formula	symmetry	case	method	remark	result	measured
Sr$_3$Ra$_3$S$_2$O$_4$	P-1	-	DFT-LDA	doubtful: it includes the strain energy of another functional's geometry	energy of mixing from RaSrS2 and RaSrO2 in the R-3m structure 104.9 meV/atom	-
Zn$_3$S$_2$Te	I-4m2	-1.5% [001] uniaxial strain	DFT (PBEsol)	-	energy relative to the unstrained cell 0.789 meV/atom; uniaxial stress, positive in tension -0.714 GPa	-
La$_2$SrTe$_2$F$_4$	I4/mmm	-	HSE06 hybrid DFT	-	calculated band gap 1.36 eV	-
eta-trimanganese dinitride	-	+3% (001) biaxial strain	DFT (PBEsol)	-	net magnetic moment 0.00 μB per atom	-
CdRbP	P-6m2	-	PBEsol+D3(BJ)	-	formation energy -0.32 eV per atom	-
GaBiSeO$_6$	P312	-	r2SCAN meta-GGA	-	lowest optical phonon at the zone centre (negative if imaginary) 95.62 cm⁻¹; mean electronic relative permittivity 5.002; long-wavelength refractive index (mean over directions) 2.236; birefringence (extraordinary less ordinary index) 0.042	-
Sc2S	P-3m1	+3.6% uniaxial strain along [1-100]	r2SCAN meta-GGA	without LO-TO splitting	highest zone-center phonon frequency 332 cm⁻¹	-
ordered CaZnGe$_{0.5}$Sn$_{0.5}$	P-6m2	-	optB88-vdW	-	density of states within about 0.2 eV of the Fermi level 0.169 states/eV per atom	-
ordered AlP$_{0.4}$As$_{0.4}$Sb$_{0.2}$	Imm2	-	DFT (PBEsol)	-	bulk modulus 73 GPa	-
SnRuTaLi	F-43m	-	DFT-LDA	-	volume 15.0 Å³ per atom	-
PdAu$_2$Cr	P4/mmm	-	DFT (PBEsol)	-	longitudinal speed of sound in a polycrystal 4.074 km/s; transverse speed of sound in a polycrystal 1.926 km/s; elastic Debye temperature 258.1 K	-
AsSeI	P2$_1$/m	-	DFT-LDA	-	mean electron effective mass 0.18 electron masses	-
K2TlInO4	P2/m	-	TASK	doubtful	hole mass (harmonic mean over directions) 1.496 m_e	-
SnHf$_2$N MAX phase	-	-	MS-B86bl	-	formation energy -1.02 eV per atom	-
Cd$_2$YSbO$_6$	R3	-	DFT (PBEsol)	-	static dielectric constant 16.5	-
Si$_7$C	Amm2	at the lattice parameters of Ge$_7$C	PET-OMat-S (machine-learned potential)	without LO-TO splitting	highest zone-center phonon frequency 523 cm⁻¹	-
CsRbTe	F-43m	-	r2SCAN+rVV10	-	calculated band gap 2.10 eV	-
Mg$_4$AsPN$_6$	Cm	-	r2SCAN meta-GGA	without LO-TO splitting	highest zone-center phonon frequency 969 cm⁻¹	-
AlTa$_2$	P6$_3$/mmc	-	DFT (PBEsol)	-	formation energy -0.11 eV per atom	AlTa2 (P42/mnm): formation enthalpy -34.2 kJ/mol (298 K, Knudsen effusion mass spectrometry)
ordered In$_{0.5}$Al$_{0.5}$P$_{0.5}$As$_{0.5}$	Cc	-	AFQMC	-	cohesive energy 3.670 eV/atom	-
Al$_2$InN$_3$	P-3m1	-	PET-OMat-S (machine-learned potential)	-	volume 9.9 Å³ per atom	-
KNaTe	F-43m	-	DFT (PBEsol)	-	static dielectric constant 7.3	-
Fe$_2$SrP$_2$	I4/mmm	-	DFT (PBEsol)	-	calculated band gap 0.00 eV	band gap 0 eV (a metal, no gap)
Co$_2$ZrP$_2$	P-3m1	+3% [11-20] uniaxial strain	DFT (PBEsol)	without LO-TO splitting	highest zone-center phonon frequency 410 cm⁻¹	-